DFT results

InAl2Ga3N6 (indium aluminum gallium nitride) (space group P1) was studied in PET-OMAD-S (machine-learned potential), where its bulk modulus B equals 176 GPa.
Within PET-OMAD-S (machine-learned potential), K2CdBr3Cl (space group Cm) is found to have a bulk modulus B of 16 GPa.
Within r2SCAN, the Mn-Fe-Al-Pb compound Mn4Fe2AlPb (space group I4/mmm) (remark: doubtful) is found to have a bulk modulus B of 86 GPa.
the Mo-Ni-Ga compound MoNi2Ga (space group P4/mmm) was studied in MACE-MPA-0 (machine-learned potential), where its bulk modulus B equals 210 GPa.
Within MACE-MPA-0 (machine-learned potential), HfTaIn4 (space group P4/mmm) is found to have a bulk modulus B of 92 GPa.
Within EAM (force field), the Ta-W-Ti compound Ta4W2Ti3 (space group P-3m1) is found to have a bulk modulus B of 164 GPa.
ordered Mg0.25Zn0.75S0.5Se0.25Te0.25 (space group Pm) was studied in PBEsol, where its bulk modulus B equals 60 GPa.
Within MACE-MPA-0 (machine-learned potential), KCs4CuO2Se (space group P4/mmm) is found to have a bulk modulus B of 21 GPa.
Within PBEsol, Nb2TaMo (space group Cmm2) is found to have a bulk modulus B of 206 GPa.
Within PET-OMAD-S (machine-learned potential), CdB2GeO6 (space group R-3) is found to have a bulk modulus B of 155 GPa.
the Ba-Mg-Ag-In compound BaMgAg2In (space group I-4m2) was studied in PBEsol, where its bulk modulus B equals 47 GPa.
Within PET-OMat-S (machine-learned potential), Pd5Sn7 (space group I4mm) is found to have a bulk modulus B of 81 GPa.
Within PET-OMAD-S (machine-learned potential), Ag8BC3 (space group Pm-3m) is found to have a bulk modulus B of 136 GPa.
Within PBEsol, SnZnSeTe (space group Pm) is found to have a bulk modulus B of 22 GPa.
the Ni-Pt-Au compound NiPtAu8 (space group P4/m) was studied in PBEsol, where its bulk modulus B equals 189 GPa.
Mg6Si2N (space group Fm-3m) was studied in PBEsol, where its bulk modulus B equals 67 GPa.
Within PET-OMat-S (machine-learned potential), NiAl4Si (nickel aluminum silicide) (space group P4/mmm) is found to have a bulk modulus B of 92 GPa.
Within PBEsol, RbScSnBr6 (rubidium scandium tin bromide) (space group P312) is found to have a bulk modulus B of 12 GPa.
Within SevenNet-l3i5 (machine-learned potential), ZnScAlSSe3 (space group P1) is found to have a bulk modulus B of 29 GPa.
Within PET-MAD-S 1.6 (machine-learned potential), ordered Zn0.8Hg0.2S (space group R3m) is found to have a bulk modulus B of 70 GPa.
Within PBEsol, Ca2MgTeO6 (space group C2/m) is found to have a bulk modulus B of 134 GPa.
Within PBEsol, Li2AgPSe3S (space group Cm) is found to have a bulk modulus B of 35 GPa.
Within PET-MAD-S 1.6+D3(BJ) (machine-learned potential), AsSCl (space group P63mc) is found to have a bulk modulus B of 28 GPa.
ZrSn2S4Se2 (space group Cm) was studied in LDA, where its bulk modulus B equals 37 GPa.
Within PBE0, KRbZrClI3Br2 (space group P1) is found to have a bulk modulus B of 6 GPa.
NaCuS (sodium copper sulfide) (space group P63/mmc) was studied in PBEsol, where its bulk modulus B equals 52 GPa.
YIrP2 (yttrium iridium phosphide) (space group I-4m2) was studied in PBEsol, where its bulk modulus B equals 146 GPa.
Within PET-OMat-S (machine-learned potential), Ba2InSi3 (barium indium silicide) (space group Cm) is found to have a bulk modulus B of 32 GPa.
HfRuCoSi (hafnium ruthenium cobalt silicide) (space group F-43m) was studied in PBEsol, where its bulk modulus B equals 224 GPa.
Within PET-OMat-S (machine-learned potential), the Co-Al compound Co2Al3 (space group I4/mmm) is found to have a bulk modulus B of 145 GPa.
Within PBEsol, Li7O2Cl3 (space group I4/mmm) is found to have a bulk modulus B of 49 GPa.
Within PBEsol, ordered Mg0.5Hg0.25Zn0.25Te0.5Se0.5 (space group Pmm2) is found to have a bulk modulus B of 45 GPa.